r2SCAN + spin-orbit coupling run on NaLi2AsO4 (Pmn21), electrons finished: Seebeck coefficient S at T = 600 K and doping concentration 1e+18 cm⁻³ = -501 μV K⁻¹, Seebeck coefficient S at T = 600 K and doping concentration 1e+19 cm⁻³ = -306 μV K⁻¹, Seebeck coefficient S at T = 600 K and doping concentration 1e+20 cm⁻³ = -130 μV K⁻¹
HSE06 + spin-orbit coupling run on GaSnO(BO3) (Pnma), holes finished: Seebeck coefficient S at T = 600 K and doping concentration 1e+18 cm⁻³ = 662 μV K⁻¹, Seebeck coefficient S at T = 600 K and doping concentration 1e+19 cm⁻³ = 464 μV K⁻¹, Seebeck coefficient S at T = 600 K and doping concentration 1e+20 cm⁻³ = 269 μV K⁻¹, Seebeck coefficient S at T = 600 K and doping concentration 1e+21 cm⁻³ = 99 μV K⁻¹
r2SCAN + spin-orbit coupling run on GaOF (P41212, #92), conduction electrons finished: Seebeck coefficient S at T = 600 K and doping concentration 1e+18 cm⁻³ = -456 μV K⁻¹, Seebeck coefficient S at T = 600 K and doping concentration 1e+19 cm⁻³ = -262 μV K⁻¹, Seebeck coefficient S at T = 600 K and doping concentration 1e+20 cm⁻³ = -99 μV K⁻¹
HSE06 + spin-orbit coupling run on K3Cu3As2 (R-3m, #166), conduction electrons finished: Seebeck coefficient S at T = 600 K and doping concentration 1e+18 cm⁻³ = -612 μV K⁻¹, Seebeck coefficient S at T = 600 K and doping concentration 1e+19 cm⁻³ = -414 μV K⁻¹, Seebeck coefficient S at T = 600 K and doping concentration 1e+20 cm⁻³ = -226 μV K⁻¹, Seebeck coefficient S at T = 600 K and doping concentration 1e+21 cm⁻³ = -84 μV K⁻¹
r2SCAN + spin-orbit coupling run on Hg5SeS4 (P3m1, #156), hole carriers (remark: The undoped crystal's own electrons and holes change the coefficient by 10 μV/K or more up to 10¹⁹ per cm³ at 300 K, up to 10²⁰ at 600 K and up to 10²⁰ at 900 K, and the second set's often at heavier doping and lower temperature too. Those values, of which some even have their sign reversed, hang on the overlap, and on giving electrons and holes the same relaxation time. r2SCAN can close a real gap. HSE06 gives these bands a gap of 0.06 eV) finished: Seebeck coefficient S at T = 600 K and doping concentration 1e+18 cm⁻³ = -87 μV K⁻¹, Seebeck coefficient S at T = 600 K and doping concentration 1e+19 cm⁻³ = -63 μV K⁻¹, Seebeck coefficient S at T = 600 K and doping concentration 1e+20 cm⁻³ = 126 μV K⁻¹, Seebeck coefficient S at T = 600 K and doping concentration 1e+21 cm⁻³ = 75 μV K⁻¹
r2SCAN + spin-orbit coupling run on Ag2CdSnSe3S (Cm), electrons (remark: The undoped crystal's own electrons and holes change the coefficient by 10 μV/K or more up to 10¹⁸ per cm³ at 600 K and up to 10¹⁹ at 900 K, and the second set's often at heavier doping and lower temperature too. Those values hang on the gap, and on giving electrons and holes the same relaxation time. r2SCAN usually makes a gap too narrow. HSE06 gives these bands a gap of 0.81 eV) finished: Seebeck coefficient S at T = 600 K and doping concentration 1e+18 cm⁻³ = -192 μV K⁻¹, Seebeck coefficient S at T = 600 K and doping concentration 1e+19 cm⁻³ = -116 μV K⁻¹
r2SCAN + spin-orbit coupling run on niobium diphosphide (C2/m, #12), conduction electrons (remark: The undoped crystal's own electrons and holes change the coefficient by 10 μV/K or more up to 10²⁰ per cm³ at 300 K, up to 10²⁰ at 600 K and up to 10²⁰ at 900 K, and the second set's often at heavier doping and lower temperature too. Those values, of which some even have their sign reversed, hang on the overlap, and on giving electrons and holes the same relaxation time. r2SCAN can close a real gap. HSE06 gives these bands no gap) finished: Seebeck coefficient S at T = 600 K and doping concentration 1e+18 cm⁻³ = 14 μV K⁻¹, Seebeck coefficient S at T = 600 K and doping concentration 1e+19 cm⁻³ = 11 μV K⁻¹, Seebeck coefficient S at T = 600 K and doping concentration 1e+20 cm⁻³ = -20 μV K⁻¹, Seebeck coefficient S at T = 600 K and doping concentration 1e+21 cm⁻³ = -54 μV K⁻¹
r2SCAN + spin-orbit coupling run on orthorhombic-I zirconia, conduction electrons finished: Seebeck coefficient S at T = 600 K and doping concentration 1e+18 cm⁻³ = -702 μV K⁻¹, Seebeck coefficient S at T = 600 K and doping concentration 1e+19 cm⁻³ = -504 μV K⁻¹, Seebeck coefficient S at T = 600 K and doping concentration 1e+20 cm⁻³ = -310 μV K⁻¹, Seebeck coefficient S at T = 600 K and doping concentration 1e+21 cm⁻³ = -137 μV K⁻¹
HSE06 + spin-orbit coupling run on CsGeTaS5 (P-1, #2), conduction electrons finished: Seebeck coefficient S at T = 600 K and doping concentration 1e+18 cm⁻³ = -603 μV K⁻¹, Seebeck coefficient S at T = 600 K and doping concentration 1e+19 cm⁻³ = -405 μV K⁻¹, Seebeck coefficient S at T = 600 K and doping concentration 1e+20 cm⁻³ = -209 μV K⁻¹, Seebeck coefficient S at T = 600 K and doping concentration 1e+21 cm⁻³ = -41 μV K⁻¹
r2SCAN + spin-orbit coupling run on kesterite Cu2ZnGeS4 (I-4), electrons (remark: The undoped crystal's own electrons and holes change the coefficient by 10 μV/K or more up to 10¹⁸ per cm³ at 900 K, and the second set's often at heavier doping and lower temperature too. Those values hang on the gap, and on giving electrons and holes the same relaxation time. r2SCAN usually makes a gap too narrow. HSE06 gives these bands a gap of 1.91 eV) finished: Seebeck coefficient S at T = 600 K and doping concentration 1e+18 cm⁻³ = -468 μV K⁻¹, Seebeck coefficient S at T = 600 K and doping concentration 1e+19 cm⁻³ = -286 μV K⁻¹, Seebeck coefficient S at T = 600 K and doping concentration 1e+20 cm⁻³ = -156 μV K⁻¹, Seebeck coefficient S at T = 600 K and doping concentration 1e+21 cm⁻³ = -63 μV K⁻¹
HSE06 + spin-orbit coupling run on Ga7AlAs8 (F-43m), electrons finished: Seebeck coefficient S at T = 600 K and doping concentration 1e+18 cm⁻³ = -281 μV K⁻¹, Seebeck coefficient S at T = 600 K and doping concentration 1e+19 cm⁻³ = -149 μV K⁻¹, Seebeck coefficient S at T = 600 K and doping concentration 1e+20 cm⁻³ = -122 μV K⁻¹
r2SCAN + spin-orbit coupling run on β-LiRhO2, hole carriers (remark: The undoped crystal's own electrons and holes change the coefficient by 10 μV/K or more up to 10¹⁸ per cm³ at 900 K, and the second set's often at heavier doping and lower temperature too. Those values hang on the gap, and on giving electrons and holes the same relaxation time. r2SCAN usually makes a gap too narrow. HSE06 gives these bands a gap of 3.38 eV; The holes are so heavy that they may hop rather than move in bands, which the calculation assumes) finished: Seebeck coefficient S at T = 600 K and doping concentration 1e+18 cm⁻³ = 919 μV K⁻¹, Seebeck coefficient S at T = 600 K and doping concentration 1e+19 cm⁻³ = 721 μV K⁻¹, Seebeck coefficient S at T = 600 K and doping concentration 1e+20 cm⁻³ = 522 μV K⁻¹, Seebeck coefficient S at T = 600 K and doping concentration 1e+21 cm⁻³ = 325 μV K⁻¹
HSE06 + spin-orbit coupling run on Nb2Rh2InSb (I-42d, #122), conduction electrons finished: Seebeck coefficient S at T = 600 K and doping concentration 1e+18 cm⁻³ = -551 μV K⁻¹, Seebeck coefficient S at T = 600 K and doping concentration 1e+19 cm⁻³ = -355 μV K⁻¹, Seebeck coefficient S at T = 600 K and doping concentration 1e+20 cm⁻³ = -173 μV K⁻¹, Seebeck coefficient S at T = 600 K and doping concentration 1e+21 cm⁻³ = -64 μV K⁻¹
HSE06 + spin-orbit coupling run on Sr3P4 (Fdd2, #43), conduction electrons finished: Seebeck coefficient S at T = 600 K and doping concentration 1e+18 cm⁻³ = -647 μV K⁻¹, Seebeck coefficient S at T = 600 K and doping concentration 1e+19 cm⁻³ = -449 μV K⁻¹, Seebeck coefficient S at T = 600 K and doping concentration 1e+20 cm⁻³ = -257 μV K⁻¹, Seebeck coefficient S at T = 600 K and doping concentration 1e+21 cm⁻³ = -84 μV K⁻¹
HSE06 + spin-orbit coupling run on matlockite-type barium hydride bromide, conduction electrons finished: Seebeck coefficient S at T = 600 K and doping concentration 1e+18 cm⁻³ = -500 μV K⁻¹, Seebeck coefficient S at T = 600 K and doping concentration 1e+19 cm⁻³ = -304 μV K⁻¹, Seebeck coefficient S at T = 600 K and doping concentration 1e+20 cm⁻³ = -129 μV K⁻¹
r2SCAN + spin-orbit coupling run on YRhTeO6 (P-31c), electrons finished: Seebeck coefficient S at T = 600 K and doping concentration 1e+18 cm⁻³ = -818 μV K⁻¹, Seebeck coefficient S at T = 600 K and doping concentration 1e+19 cm⁻³ = -620 μV K⁻¹, Seebeck coefficient S at T = 600 K and doping concentration 1e+20 cm⁻³ = -421 μV K⁻¹, Seebeck coefficient S at T = 600 K and doping concentration 1e+21 cm⁻³ = -221 μV K⁻¹
HSE06 + spin-orbit coupling run on potassium gallium hydride (Pnma, #62), conduction electrons finished: Seebeck coefficient S at T = 600 K and doping concentration 1e+18 cm⁻³ = -724 μV K⁻¹, Seebeck coefficient S at T = 600 K and doping concentration 1e+19 cm⁻³ = -525 μV K⁻¹, Seebeck coefficient S at T = 600 K and doping concentration 1e+20 cm⁻³ = -328 μV K⁻¹, Seebeck coefficient S at T = 600 K and doping concentration 1e+21 cm⁻³ = -138 μV K⁻¹
HSE06 + spin-orbit coupling run on cubic mercuric fluoride, hole carriers finished: Seebeck coefficient S at T = 600 K and doping concentration 1e+18 cm⁻³ = 769 μV K⁻¹, Seebeck coefficient S at T = 600 K and doping concentration 1e+19 cm⁻³ = 572 μV K⁻¹, Seebeck coefficient S at T = 600 K and doping concentration 1e+20 cm⁻³ = 378 μV K⁻¹, Seebeck coefficient S at T = 600 K and doping concentration 1e+21 cm⁻³ = 209 μV K⁻¹
r2SCAN + spin-orbit coupling run on yttrium orthoaluminate (Pnma, #62), conduction electrons finished: Seebeck coefficient S at T = 600 K and doping concentration 1e+18 cm⁻³ = -714 μV K⁻¹, Seebeck coefficient S at T = 600 K and doping concentration 1e+19 cm⁻³ = -516 μV K⁻¹, Seebeck coefficient S at T = 600 K and doping concentration 1e+20 cm⁻³ = -319 μV K⁻¹, Seebeck coefficient S at T = 600 K and doping concentration 1e+21 cm⁻³ = -142 μV K⁻¹
r2SCAN + spin-orbit coupling run on CaScO(AsO4) (C2/c, #15), conduction electrons finished: Seebeck coefficient S at T = 600 K and doping concentration 1e+18 cm⁻³ = -500 μV K⁻¹, Seebeck coefficient S at T = 600 K and doping concentration 1e+19 cm⁻³ = -304 μV K⁻¹, Seebeck coefficient S at T = 600 K and doping concentration 1e+20 cm⁻³ = -130 μV K⁻¹
HSE06 + spin-orbit coupling run on chalcopyrite LiGaTe2 (I-42d), holes finished: Seebeck coefficient S at T = 600 K and doping concentration 1e+18 cm⁻³ = 544 μV K⁻¹, Seebeck coefficient S at T = 600 K and doping concentration 1e+19 cm⁻³ = 351 μV K⁻¹, Seebeck coefficient S at T = 600 K and doping concentration 1e+20 cm⁻³ = 189 μV K⁻¹, Seebeck coefficient S at T = 600 K and doping concentration 1e+21 cm⁻³ = 74 μV K⁻¹
HSE06 + spin-orbit coupling run on Ba2SrMoO6 (I4/m, #87), conduction electrons finished: Seebeck coefficient S at T = 600 K and doping concentration 1e+18 cm⁻³ = -664 μV K⁻¹, Seebeck coefficient S at T = 600 K and doping concentration 1e+19 cm⁻³ = -466 μV K⁻¹, Seebeck coefficient S at T = 600 K and doping concentration 1e+20 cm⁻³ = -274 μV K⁻¹, Seebeck coefficient S at T = 600 K and doping concentration 1e+21 cm⁻³ = -113 μV K⁻¹
HSE06 + spin-orbit coupling run on ZnBeSe2 (Pmn21), electrons finished: Seebeck coefficient S at T = 600 K and doping concentration 1e+18 cm⁻³ = -483 μV K⁻¹, Seebeck coefficient S at T = 600 K and doping concentration 1e+19 cm⁻³ = -308 μV K⁻¹, Seebeck coefficient S at T = 600 K and doping concentration 1e+20 cm⁻³ = -212 μV K⁻¹, Seebeck coefficient S at T = 600 K and doping concentration 1e+21 cm⁻³ = -109 μV K⁻¹
r2SCAN + spin-orbit coupling run on LaMoN3 (R3c, #161), hole carriers (remark: The undoped crystal's own electrons and holes change the coefficient by 10 μV/K or more up to 10¹⁸ per cm³ at 900 K, and the second set's often at heavier doping and lower temperature too. Those values hang on the gap, and on giving electrons and holes the same relaxation time. r2SCAN usually makes a gap too narrow. HSE06 gives these bands a gap of 1.91 eV) finished: Seebeck coefficient S at T = 600 K and doping concentration 1e+18 cm⁻³ = 727 μV K⁻¹, Seebeck coefficient S at T = 600 K and doping concentration 1e+19 cm⁻³ = 529 μV K⁻¹, Seebeck coefficient S at T = 600 K and doping concentration 1e+20 cm⁻³ = 333 μV K⁻¹, Seebeck coefficient S at T = 600 K and doping concentration 1e+21 cm⁻³ = 158 μV K⁻¹
HSE06 + spin-orbit coupling run on InAsS3 (Cmc21, #36), hole carriers finished: Seebeck coefficient S at T = 600 K and doping concentration 1e+18 cm⁻³ = 664 μV K⁻¹, Seebeck coefficient S at T = 600 K and doping concentration 1e+19 cm⁻³ = 466 μV K⁻¹, Seebeck coefficient S at T = 600 K and doping concentration 1e+20 cm⁻³ = 272 μV K⁻¹, Seebeck coefficient S at T = 600 K and doping concentration 1e+21 cm⁻³ = 103 μV K⁻¹
r2SCAN + spin-orbit coupling run on Sr2Bi (I4/mmm), electrons (remark: The undoped crystal's own electrons and holes change the coefficient by 10 μV/K or more up to 10²⁰ per cm³ at 300 K, up to 10²¹ at 600 K and up to 10²¹ at 900 K, and the second set's often at heavier doping and lower temperature too. Those values, of which some even have their sign reversed, hang on the overlap, and on giving electrons and holes the same relaxation time. r2SCAN can close a real gap. HSE06 gives these bands no gap) finished: Seebeck coefficient S at T = 600 K and doping concentration 1e+18 cm⁻³ = 2 μV K⁻¹, Seebeck coefficient S at T = 600 K and doping concentration 1e+19 cm⁻³ = 1 μV K⁻¹, Seebeck coefficient S at T = 600 K and doping concentration 1e+20 cm⁻³ = -6 μV K⁻¹, Seebeck coefficient S at T = 600 K and doping concentration 1e+21 cm⁻³ = -42 μV K⁻¹
HSE06 + spin-orbit coupling run on YCuHfS4 (Imma, #74), hole carriers finished: Seebeck coefficient S at T = 600 K and doping concentration 1e+18 cm⁻³ = 560 μV K⁻¹, Seebeck coefficient S at T = 600 K and doping concentration 1e+19 cm⁻³ = 365 μV K⁻¹, Seebeck coefficient S at T = 600 K and doping concentration 1e+20 cm⁻³ = 196 μV K⁻¹, Seebeck coefficient S at T = 600 K and doping concentration 1e+21 cm⁻³ = 98 μV K⁻¹
HSE06 + spin-orbit coupling run on Sc2Te3 (Fddd), electrons finished: Seebeck coefficient S at T = 600 K and doping concentration 1e+18 cm⁻³ = -52 μV K⁻¹, Seebeck coefficient S at T = 600 K and doping concentration 1e+19 cm⁻³ = -306 μV K⁻¹, Seebeck coefficient S at T = 600 K and doping concentration 1e+20 cm⁻³ = -192 μV K⁻¹, Seebeck coefficient S at T = 600 K and doping concentration 1e+21 cm⁻³ = -58 μV K⁻¹
r2SCAN + spin-orbit coupling run on Cu2CdSiSe3S (Cm, #8), conduction electrons (remark: The undoped crystal's own electrons and holes change the coefficient by 10 μV/K or more up to 10¹⁸ per cm³ at 900 K, and the second set's often at heavier doping and lower temperature too. Those values hang on the gap, and on giving electrons and holes the same relaxation time. r2SCAN usually makes a gap too narrow. HSE06 gives these bands a gap of 1.64 eV) finished: Seebeck coefficient S at T = 600 K and doping concentration 1e+18 cm⁻³ = -339 μV K⁻¹, Seebeck coefficient S at T = 600 K and doping concentration 1e+19 cm⁻³ = -160 μV K⁻¹, Seebeck coefficient S at T = 600 K and doping concentration 1e+20 cm⁻³ = -56 μV K⁻¹
r2SCAN + spin-orbit coupling run on In2Sn3S7 (P21/m, #11), conduction electrons (remark: The undoped crystal's own electrons and holes change the coefficient by 10 μV/K or more up to 10¹⁸ per cm³ at 600 K and up to 10¹⁹ at 900 K, and the second set's often at heavier doping and lower temperature too. Those values hang on the gap, and on giving electrons and holes the same relaxation time. r2SCAN usually makes a gap too narrow. HSE06 gives these bands a gap of 1.02 eV) finished: Seebeck coefficient S at T = 600 K and doping concentration 1e+18 cm⁻³ = -596 μV K⁻¹, Seebeck coefficient S at T = 600 K and doping concentration 1e+19 cm⁻³ = -435 μV K⁻¹, Seebeck coefficient S at T = 600 K and doping concentration 1e+20 cm⁻³ = -242 μV K⁻¹, Seebeck coefficient S at T = 600 K and doping concentration 1e+21 cm⁻³ = -77 μV K⁻¹
r2SCAN + spin-orbit coupling run on BaAgF5 (P-1, #2), hole carriers (remark: The undoped crystal's own electrons and holes change the coefficient by 10 μV/K or more up to 10¹⁸ per cm³ at 900 K, and the second set's often at heavier doping and lower temperature too. Those values hang on the gap, and on giving electrons and holes the same relaxation time. r2SCAN usually makes a gap too narrow. HSE06 gives these bands a gap of 2.98 eV) finished: Seebeck coefficient S at T = 600 K and doping concentration 1e+18 cm⁻³ = 780 μV K⁻¹, Seebeck coefficient S at T = 600 K and doping concentration 1e+19 cm⁻³ = 582 μV K⁻¹, Seebeck coefficient S at T = 600 K and doping concentration 1e+20 cm⁻³ = 383 μV K⁻¹, Seebeck coefficient S at T = 600 K and doping concentration 1e+21 cm⁻³ = 180 μV K⁻¹
HSE06 + spin-orbit coupling run on ScInSnF6 (P3m1, #156), hole carriers (remark: The holes are so heavy that they may hop rather than move in bands, which the calculation assumes) finished: Seebeck coefficient S at T = 600 K and doping concentration 1e+18 cm⁻³ = 784 μV K⁻¹, Seebeck coefficient S at T = 600 K and doping concentration 1e+19 cm⁻³ = 586 μV K⁻¹, Seebeck coefficient S at T = 600 K and doping concentration 1e+20 cm⁻³ = 387 μV K⁻¹, Seebeck coefficient S at T = 600 K and doping concentration 1e+21 cm⁻³ = 187 μV K⁻¹